At the hybrid DFT (HSE06) level, COSiZn in R3m, no. 160 (remark: or more) shows a minimum vertical separation between the two lowest conduction bands near the CBM (HSE06) of 3 eV.
According to hybrid DFT (HSE06), PbS₄Sr₃ in I4/mmm, no. 139 (carriers: both) has a minimum vertical separation between the two lowest conduction bands near the CBM (HSE06) of 1.24 eV, a smallest HSE06 direct gap between the first and second conduction bands near the band edge (up to 5 eV) of 1.24 eV, a minimum effective mass of holes over all directions at the HSE06 level of 0.17 mₑ, a HSE06 hole effective mass along the heaviest direction of 16.88 mₑ, a hole density-of-states effective mass (HSE06) of 0.79 mₑ and an assured DOS mass md* for holes from HSE06 of 0.79 mₑ.